Calculated properties

MACE-MPA-0 (machine-learned potential) predicts that SnSrSc2O6 in R3 has a minimum optical phonon frequency ω_min at the Γ point (imaginary modes negative) of 116.2 cm-1.
PET-OMAD-S (machine-learned potential) predicts that Al2Ga3InN6 in P3m1 has a minimum optical phonon frequency ω_min at the Γ point (imaginary modes negative) of 64.89 cm-1.